Crystal & Space group & System & Functional & Result \\
\hline
PtCu & P4/mmm & at 3 GPa & DFT-PBE & density of states N(E) averaged over approximately E_F ± 0.2 eV 0.876 states/eV per atom; average Fermi velocity 4.060 10⁵ m/s \\
PtIrSi2 & Pmn21 & -1.5% uniaxial strain along [010] & DFT-r2SCAN & density of states N(E) averaged over approximately E_F ± 0.2 eV 0.121 states/eV per atom \\
silver indium telluride & R3m & - & AM05 & density of states N(E) averaged over approximately E_F ± 0.2 eV 0.456 states/eV per atom; average Fermi velocity 6.085 10⁵ m/s \\
CoRh & R-3m & at 12 GPa & PBE+rVV10L & density of states N(E) averaged over approximately E_F ± 0.2 eV 1.525 states/eV per atom; average Fermi velocity 3.674 10⁵ m/s; spin polarisation of the electronic states near the Fermi level -7.71 %; largest local magnetic moment (spin contribution) 1.568 μ_B \\